ordered Ga1.5Al0.5PN (Pmm2, no. 25) / mBEEF (remark: doubtful: it includes the strain energy of another functional's geometry) / ΔE_mix vs. Pmm2 Ga3AlN4 and Pmm2 Ga3AlP4: 269.9 meV/atom